Task: estimate the ωB97M-V/C-PCM//B3LYP-D4 result for aqueous-phase rupture of the Si–O linkage by HF in aluminum silicate modeled as the cluster SiF3-OAl(OH)2(H2O) (3 additional explicit water molecules, 1 M etchant, associative mechanism) (remark: this method missed its lab check; includes the metal's uptake of water; the metal may hold too few waters; forms with a further bridge, which can be much lower, were left out).
Answer: Gibbs energy of the third intermediate relative to the separated reactants (adduct, 25 °C) -28.0 kJ/mol, Gibbs energy of the fourth intermediate relative to the separated reactants (adduct, 25 °C) -29.8 kJ/mol, Gibbs energy of the fifth transition state relative to the separated reactants (Si-O breaks, 25 °C) 6.9 kJ/mol and Gibbs energy of the product complex relative to the separated reactants (25 °C) -10.2 kJ/mol

Task: estimate the DFT (r2SCAN) result for Mn diffusion by exchange with a vacancy in Zr (space group P6_3/mmc) (occupying the Zr lattice site, associated with a missing Zr atom) (remark: this method missed its lab check on differences between solutes).
Answer: activation energy of diffusion with equilibrium vacancies 3.27 eV and activation energy of diffusion at a fixed vacancy concentration 0.97 eV